When the Hf_Ti defect in TiTa4Mo5 [P4/mmm, no. 123] (1 in every 4 substituted) is calculated with DFT (r2SCAN), the lattice parameter along the a axis is 3.213 Å, the cell parameter along the c axis is 16.06 Å, the average bond length at the dopant site (8 nearest neighbors) is 2.805 Å and the volume change per atom is 0.701 %.

We ran DFT-LDA on a neutral In vacancy in MgInBi [F-43m] (24-atom cell, from the pure elements) (remark: doubtful: it includes the strain energy of another functional's geometry) and found that its E_f is 0.55 eV.

When the (010) surface plane of Mg2CdTe3 [Cc, no. 9] (film thickness 20.5 Å) is calculated with r²SCAN+D3(BJ)-ATM, the IP is 5.98 eV.

We ran DFT (r2SCAN) on a neutral Ag vacancy in Mg5Ag2Zn [Pbam] (32-atom cell, from the pure elements) and found that its E_f is 0.79 eV.

When IrNiSe4 [C2/m, no. 12] is calculated with r²SCAN+D3(BJ), the formation energy from the elements is -0.34 eV/atom.

When Mg6ZnAl [Cmmm, no. 65] is calculated with OFR2, the DOS within ~0.4 eV of E_F is 0.378 states/eV per atom.

When the (010) surface plane of RbBa2TaO5 [Immm, no. 71] (film thickness 12.9 Å) is calculated with DFT (r2SCAN), the electron affinity (EA) is 2.41 eV.

We ran DFT (r2SCAN) on the neutral V_Cu defect in Ca3Cu2Mn2As4 [P-3m1, no. 164] (33-atom host supercell) and found that its DOS within ~0.4 eV of E_F is 0.119 states/eV per atom, its total magnetic moment per cell is 0.079 μB and its maximum local spin moment is 4.159 μB.

We ran PET-OMat-S+D3(BJ) (machine-learned potential) on Al substituting for W in 2H-WSe2 [P63/mmc] (1 in 8) and found that its substitutional energy is 2.05 eV.

When the (010) surface of BiInSe3 [Pnma] (6.1 Å film) is calculated with BLYP (remark: doubtful: it includes the strain energy of another functional's geometry), the γ_surf is 0.27 J m-2.

When the neutral Vac_O defect (next to 2 Ti and 1 W) in W2TiVO8 [P2/m, no. 10] (24-atom cell, μ_i = μ_i(pure element)) is calculated with r²SCAN+D3(BJ) (remark: not the ground state), the E_f is 6.43 eV.

When the Si_Ga defect (12-fold site) in YCu4Ga6 [P-6m2, no. 187] (16.7% Si doping) is calculated with DFT (PBEsol), the DOS within ~0.4 eV of E_F is 0.302 states/eV per atom.